Simulation summary

Crystal & Space group & System & Functional & Remark & Result \\
\hline
reaction RhCp(CO)2* → Rh(CO)2* + (Cp)* on Rh(211) & - & - & r2SCAN+rVV10//rev-vdW-DF2 & the same calculation in rev-vdW-DF2 missed its lab check; it probably has a faster way to split; no saddle was found on the path; the slab's lower magnetic state isn't used & barrier along the proposed path, relative to the gas-phase reactant -5.01 eV \\
pseudomorphic Ru overlayer on Ag(111) & - & - & RPBE & the same calculation in r2SCAN+rVV10 missed its lab check on wetting & layer 1 addition energy per atom, relative to the equilibrium bulk metal (negative: wets) 1.90 eV; energy cost per atom of growing monolayer 2 from strain-free bulk metal -0.12 eV; energy cost per atom of growing monolayer 3 from strain-free bulk metal 0.30 eV; formation energy of the first monolayer per unit area, from the bulk metal and the bare substrate 3.96 J m-2; adsorption energy per atom of the first monolayer, free-atom reference (positive = exothermic) 4.08 eV; first-monolayer subsurface energy relative to the surface overlayer, per atom (negative if burial is favoured) -0.48 eV \\
zinc-blende InSb & F-43m & interstitial As & r2SCAN+rVV10 & - & QTAIM charge of the As atom with the defect in the +1 charge state -0.46 e \\
clean (100)-oriented TiN surface & - & reaction [C4H7O]* + Mo(NtBu)2(NMe2)2 → NMe2* + [C4H7O]Mo(NtBu)2(NMe2)* (Mo(NtBu)2(NMe2)2 = bis(tert-butylimido)bis(dimethylamido)molybdenum) at a full inhibitor layer of butanal (bound by butanal → C4H7O* + ½ H2; 5.6 per nm²), less one molecule per cell,, lateral cell area 1.78 nm², under 10 Pa of gas & transition-state theory on r2SCAN+rVV10 & not checked against measurements; a product has no bond to the surface, and might desorb; an unconfirmed saddle; other bonds change too; with estimated vibrations & log10 k_r (reverse reaction, k_r in s⁻¹) at 250 °C -2.2 \\
cubic Ir & Fm-3m, No. 225 & Al substituting for Ir at an intrinsic stacking fault (ISF) on (111) & RPBE on r2SCAN geometries & not checked against measurements & ΔE_seg (site adjacent to the fault plane, nearest position, negative = segregation favored) -0.275 eV \\
bare Pt(111) slab & - & surface Pt atom (bonded to 12 Pt; 2.3 Å below the surface's top heavy atom; one of 16 alike) & r2SCAN+rVV10 & - & smallest bond length d(Pt–Pt) 2.76 Å; d_max(Pt–Pt) 2.79 Å \\
Σ25(430)[001] symmetric tilt boundary in an fcc Au bicrystal & - & - & r²SCAN & may depend on the cell's size & largest cavity radius, center to nearest nucleus 2.32 Å \\
Si & - & pair made of an interstitial sodium atom and platinum on a lattice site, total spin moment of 1 μB in the 0 charge state and 0 μB in the -1 charge state & HSE & the spin is unsure; such values missed their lab check & relaxation energy in charge state 0, from the equilibrium geometry of charge state -1 0.15 eV; S_HR in charge state 0, from the geometry of charge state -1 7.8; effective phonon energy ħΩ in charge state 0, along the 0/-1 configuration coordinate 19 meV; relaxation energy in charge state -1, from the equilibrium geometry of charge state 0 0.13 eV; S_HR in charge state -1, from the geometry of charge state 0 7.4; effective phonon energy ħΩ in charge state -1, along the 0/-1 configuration coordinate 18 meV \\
monoclinic HfO2 & P2_1/c, No. 14 & pair made of the oxygen vacancy and a tin-on-hafnium substitution, charge -1, spin 1/2, on the O site with 3 Hf at a mean 2.08 Å, about C1 symmetry, nucleus: O with 3 Hf at 2.08 to 2.14 Å, 2.89 Å from the atom with the most spin & HSE & - & isotropic ¹⁷O hyperfine constant A_iso -18.4 MHz; ¹⁷O anisotropic HFCC A_aniso (A∥ = A_iso + 2A_aniso) -2.40 MHz; eQV_zz/h at the ¹⁷O nucleus 2.03 MHz; quadrupole asymmetry parameter 0.36; spin density integrated over the atom's Voronoi cell 0.031 electrons; N_s↑ − N_s↓ in the atom's PAW sphere 0.002 electrons \\
[Co(H2O)6]^3+ + C3H2O4^2- = [Co(C3H2O4)(H2O)4]^+ + 2 H2O (aqueous) & - & ligand, in any protonation state: malonate & DLPNO-CCSD(T)/CBS//B3LYP-D4 plus ωB97M-V/SMD solvation with no outer waters & the same calculation in ωB97M-V/SMD missed its lab check; the method's mean absolute error on like measurements is 9.5 log units & decadic logarithm of the complexation constant at 25 °C 35.1 \\
CNH2 adsorbed on W(110) & - & - & rev-vdW-DF2 & - & d(C_ads–W_surf), shortest 2.06 Å; d(N_ads–W_surf), shortest 2.29 Å; d(C–N) in the adsorbate 1.42 Å; d(N–H) in the adsorbate 1.02 Å \\
θ-Al2O3 & - & vacancy-mediated germanium diffusion on the aluminum sublattice, path: the lowest for long-range travel along one line, charge -2 & r²SCAN & not checked against measurements & diffusion barrier 3.00 eV; migration volume (positive if pressure raises the barrier) -1.8 Å^3; strain derivative of the migration barrier for biaxial strain in the (001) plane (tensile positive) -27 meV/%; dE_m/dε (uniaxial stress ∥ [100], tensile ε > 0) 76 meV/% \\
calcium-doped tetragonal Hf0.5Zr0.5O2 (space group P42/nmc) with Ca on 6.25% of its cation sites and compensating vacancies on 3.12% of its O sites & - & epitaxially strained to the (111) plane of the polar phase at +2% biaxial strain, in its own lowest-energy orientation, single Hf15Zr15Ca2O62 SQS & r²SCAN & not checked against measurements; the tetragonal cell is distorted, and is tetragonal only on average & mean electronic dielectric constant 4.73 \\
Si2H6 surface species on tetragonal MoSi2(110) with Mo and Si in the outermost layer & - & - & optB88-vdW//rev-vdW-DF2 & the same calculation in rev-vdW-DF2 missed its lab check; an adsorbate has partly split & adsorption energy E_ads (negative = bound) -1.92 eV; formation energy referenced to gas-phase SiH4 and H2 -1.79 eV \\
bare Ru(0001) slab & - & O atom (in C4H11OSi; bonded to C and Si) of reacted SiMe3(OEt) (split into C4H11OSi (on Ru) and CH3 (on Ru)), at a coverage of 0.99/nm² & PBEsol ΔSCF on r2SCAN+rVV10 geometries & not checked against measurements; other products may be lower & core-level O 1s binding-energy shift (relative to O bonded to C and Si in gaseous SiMe3(OEt), after adding the adsorbate-free surface's work function) -0.90 eV \\
amorphous SiOCN with 11% H (modelled as Si40O40N18C10H14) & - & reaction Si-C + NH3 → Si-NH2 + H-C of one molecule with one Si-C bond, mean over 3 typical bonds & r2SCAN on r2SCAN+rVV10 geometries & barely checked against measurements; the glass is a bond-switching model; probably about 0.2 eV too low, to judge by coupled cluster on molecules; at some sites it includes the molecule's move from another atom, where it may react more easily & activation energy E_a from the lowest-energy pre-reaction state at the bond 2.64 eV \\
gas-phase reaction MoO(OiPr)4 → MoO(OH)(OiPr)3 + propene & - & - & transition-state theory on r2SCAN-D4//PBE0-D3(BJ) & not checked against measurements & log10(k∞/s⁻¹) at 200 °C -9.1; log10(k∞/s⁻¹) at 300 °C -5.0; log10(k∞/s⁻¹) at 400 °C -2.2 \\
pyrite-type RhSe2 & Pa-3 & r2SCAN structure & GGA-PBEsol & - & G/A (ballistic) across (001) 0.592 ×10¹⁵ S/m²; G/A (ballistic) across (110) 0.611 ×10¹⁵ S/m²; G/A (ballistic) across (111) 0.614 ×10¹⁵ S/m² \\
Si2CN4 & Aea2 & interstitial Zn, with chemical potentials relative to the elements of -0.88 eV for Zn & r2SCAN with HSE06 band edges & a lower state may be missing; the host itself is unstable; the chemical potentials are unsure; not checked against measurements & formation energy in the +2 charge state with the Fermi level at the valence band maximum -1.86 eV; formation energy in the +1 charge state with the Fermi level at the valence band maximum 0.97 eV; formation energy in the 0 charge state with the Fermi level at the valence band maximum 3.44 eV; ΔH_f (E_F = E_VBM + E_g/2) 3.44 eV \\
non-crystalline In–Ga–Zn oxide with [In]:[Ga]:[Zn] = 2:2:1 & - & O atom (bonded to 1 In and 2 Ga; 3.83 Å from the defect) at interstitial H (charge +1; as a hydroxyl; nearest metals Ga at 2.3 Å, Ga at 2.5 Å, Zn at 2.6 Å, In at 2.7 Å and Zn at 3.2 Å) & HSE06 on r2SCAN geometries & such values missed their lab check; a learned potential made the glass & ¹⁷O quadrupolar coupling constant C_Q 4.11 MHz \\
tetragonal (P42/nmc) HfO2 co-doped with La on 6.25% and Sc on 6.25% of the cation sites, with compensating vacancies on 3.12% of the O sites & - & zero pressure, one Hf28La2Sc2O62 SQS & GGA-PBEsol & the same calculation in r2SCAN+rVV10 missed its lab check; the tetragonal cell is distorted, and is tetragonal only on average & mean static dielectric constant at fixed strain 33.7; smallest principal component of the clamped static dielectric tensor 25.3; intermediate principal low-frequency dielectric constant at constant strain, ionic plus electronic 31.5; maximum principal value of the clamped static dielectric tensor (constant strain) 44.2 \\
dissociative ionization of gaseous SnH3(CF3) to SnH3⁺ + CF3 + 2e⁻ by electron impact & - & - & B2GP-PLYP-D3(BJ)//ωB97X-D3(BJ) & not checked against measurements & minimum energy thermochemically required for the reaction at 0 K 10.37 eV \\
polar orthorhombic (Pca21) Hf0.5Zr0.5O2 with Sn on 12.5% of the cation sites & - & fully relaxed, one Hf14Zr14Sn4O64 SQS, uniform shift-across (SA) switching path through Pbcm, O passing through the cation planes & r2SCAN+rVV10 & - & mean anion displacement relative to the cations 0.725 Å; path-averaged dynamical charge of the anion -2.05 e \\
β-Si3N4 & - & cerium-on-silicon substitution & HSE & a charge may not be stable; the carriers may be the host's own; not checked against measurements & lower limit of the stable charge states -3 e \\